At the LAK level, Hf2InLiO6 (Pmm2, orthorhombic) shows a theoretical minimum direct band gap of 2.896 eV.

According to HSE06, moissanite-6H (silicon carbide) (initial space group P63mc) has a theoretical minimum direct band gap of 4.161 eV. Measurements on SiC (3C, F-43m) find a smallest direct gap of 5.8 eV (X5v-X1c critical point transition, assigned with band calculation, reflectivity).

According to HSE06@PBE, ZnTe (P6422) has a theoretical minimum direct band gap of 1.282 eV. In the lab, ZnTe (F-43m) shows a band gap of 2.2 eV (approximate).

According to r2SCAN, Cd3HgTe4 (Pm) (+3% uniaxial strain along [010]) has a theoretical minimum direct band gap of 0.519 eV. As measured, Cd0.75Hg0.25Te (alloy, F-43m) has an optical gap of 1.03 eV (film, electrodeposited, annealed at 300 C, optical absorption).

At the HSE06@PBE level, cadmium silicon arsenide (I-42d, tetragonal) (fixed ZnSiAs2 cell) shows a theoretical minimum direct band gap of 1.916 eV. As measured, unstrained CdSiAs2 (chalcopyrite, I-42d) has a band gap of 1.6 eV (298 K).

According to HSE06@PBE, SnCdO2 (P21/m, monoclinic) (under 6 GPa pressure) has a theoretical minimum direct band gap of 1.288 eV.

At the B3LYP level, SiGe3 (P3m1, trigonal) shows a theoretical minimum direct band gap of 1.236 eV.

At the revPBE level, Li2ClBr (R-3m, rhombohedral) shows a theoretical minimum direct band gap of 5.568 eV.

At the PBE0@PBE level, hafnium silicate (Cmmm, orthorhombic) (ε_biax = -2% in the (001) plane) shows a theoretical minimum direct band gap of 4.590 eV.

According to PBEsol, GaSBr (Pmmn, orthorhombic) (fixed CrSBr cell) has a theoretical minimum direct band gap of 1.053 eV.

At the B3LYP level, rocksalt strontium oxide (under 5 GPa pressure) shows a theoretical minimum direct band gap of 5.368 eV. In experiments on SrO (NaCl structure, Fm-3m) at ambient pressure, the smallest direct gap is 5.79 eV (2 K, at X).

At the HSE06@PBE level, NaLi5P2 (P3m1) shows a theoretical minimum direct band gap of 2.441 eV.